Computed values

A (20-1) slab of lanthanum chromium oxide (La2CrO6) (space group No. 15) (top layer 2 O, then O) was studied in r²SCAN, where its shift of the outer O atoms toward the vacuum, relative to the slab midplane equals 0.04 Å.

Within r²SCAN, the (010) surface of CsNbB2O6 (space group Pmn21) (ending in O over Cs and Nb) is found to have a shift of the outer O atoms toward the vacuum, relative to the slab midplane of -0.07 Å.

A (110) slab of Ba5Nb2O9(O2) (space group No. 15) (top layer a half layer of Ba4O2, then O) was studied in r²SCAN, where its shift of the outer Ba atoms toward the vacuum, relative to the slab midplane equals -0.26 Å and its shift of the outer O atoms toward the vacuum, relative to the slab midplane equals -0.17 Å.

A (010) slab of ScTi2Sn intermetallic (space group No. 63) (top layer Sc, then Sn) was studied in r²SCAN, where its shift of the outer Sc atoms toward the vacuum, relative to the slab midplane equals -0.15 Å.

A (001) slab of InSbS3 (space group No. 62) (top layer S, then Sb) was studied in r2SCAN+rVV10, where its shift of the outer S atoms toward the vacuum, relative to the slab midplane equals 0.02 Å.

Within r²SCAN, the (110) surface of B2 RhGa (space group Pm-3m) (ending in RhGa over RhGa) is found to have a shift of the outer Rh atoms toward the vacuum, relative to the slab midplane of -0.12 Å and a shift of the outer Ga atoms toward the vacuum, relative to the slab midplane of 0.16 Å.

Within r²SCAN, a (11-1) slab of Mg8Rh2Pd intermetallic (space group No. 12) (top layer Mg, then Mg and Mg) is found to have a shift of the outer Mg atoms toward the vacuum, relative to the slab midplane of -0.24 Å.

A (10-1) slab of Lu6Ge4O17 (space group No. 13) (top layer O (out of LuO3), then O, Ge, Lu, 2 O, LuO2 (out of LuO3) and LuO) was studied in r²SCAN, where its shift of the outer O atoms toward the vacuum, relative to the slab midplane equals -0.62 Å.

Within r2SCAN+rVV10, a (01-12) slab of BiSb2Te4 (space group No. 166) (top layer Te, then Te and Sb) is found to have a shift of the outer Te atoms toward the vacuum, relative to the slab midplane of 0.04 Å.

A (010) slab of lanthanum phosphide (La6P5) (space group No. 12) (top layer a half layer of La2P, then La2P2) was studied in r2SCAN+rVV10, where its shift of the outer P atoms toward the vacuum, relative to the slab midplane equals -0.12 Å and its shift of the outer La atoms toward the vacuum, relative to the slab midplane equals -0.22 Å.

Within r²SCAN, a (102) slab of cadmium beryllium sulfide (CdBeS2) (space group No. 122) (top layer S, then Cd2Be2S2) is found to have a shift of the outer S atoms toward the vacuum, relative to the slab midplane of 0.08 Å.

Within r²SCAN, the (010) surface of SrMg2MnN4 (space group Pmn21) (ending in Mg2N2 over N) is found to have a shift of the outer Mg atoms toward the vacuum, relative to the slab midplane of -0.36 Å.

Within r²SCAN, a (201) slab of vanadium selenide (V2Se) (space group No. 12) (top layer Se, then V and V) is found to have a shift of the outer Se atoms toward the vacuum, relative to the slab midplane of 0.09 Å.

A (001) slab of PdGeSeS2 (space group No. 12) (top layer S, then Ge) was studied in r2SCAN+rVV10, where its shift of the outer S atoms toward the vacuum, relative to the slab midplane equals -0.03 Å.

A (010) slab of GeB3 (space group No. 74) (top layer a half layer of Ge, then Ge) was studied in r²SCAN, where its shift of the outer Ge atoms toward the vacuum, relative to the slab midplane equals -0.68 Å.

Within r²SCAN, a (11-20) slab of Chevrel-phase LaMo6Se8 (top layer a half layer of Se, then a half layer of Se and Mo) is found to have a shift of the outer Se atoms toward the vacuum, relative to the slab midplane of 0.05 Å.

The (010) surface of Cu2WO4 (space group P-1) (ending in half a plane of O over half a plane of O and CuW) was studied in r²SCAN, where its shift of the outer O atoms toward the vacuum, relative to the slab midplane equals 0.00 Å.

A (12-1) slab of magnesium zirconium nitride (MgZr6N) (space group No. 2) (top layer Zr, then MgZr4N) was studied in r²SCAN, where its shift of the outer Zr atoms toward the vacuum, relative to the slab midplane equals -0.65 Å.

Within r²SCAN, a (110) slab of zinc beryllium oxide (Zn3BeO4) (space group No. 31) (top layer BeO, then ZnO) is found to have a shift of the outer Be atoms toward the vacuum, relative to the slab midplane of -0.34 Å and a shift of the outer O atoms toward the vacuum, relative to the slab midplane of 0.01 Å.

A (010) slab of tin oxide (SnO2) (space group No. 60) (top layer 2 O, then 2 Sn) was studied in r²SCAN, where its shift of the outer O atoms toward the vacuum, relative to the slab midplane equals 0.09 Å.

A (0001) slab of calcium rhodium boride (CaRh3B2) (space group No. 191) (top layer a half layer of Rh, then CaB2) was studied in r²SCAN, where its shift of the outer Rh atoms toward the vacuum, relative to the slab midplane equals -0.23 Å.

A (103) slab of barium palladium antimonide (BaPd2Sb2) (space group No. 139) (top layer Pd, then Sb) was studied in r2SCAN+rVV10, where its shift of the outer Pd atoms toward the vacuum, relative to the slab midplane equals -0.61 Å.

A (01-12) slab of MnSiF6 (space group No. 148) (top layer F, then 2 F) was studied in r2SCAN+U, where its shift of the outer F atoms toward the vacuum, relative to the slab midplane equals 0.02 Å.

A (110) slab of CrIr3 intermetallic (space group No. 221) (top layer a half layer of CrIr, then 2 Ir) was studied in r²SCAN, where its shift of the outer Ir atoms toward the vacuum, relative to the slab midplane equals -0.16 Å and its shift of the outer Cr atoms toward the vacuum, relative to the slab midplane equals -0.12 Å.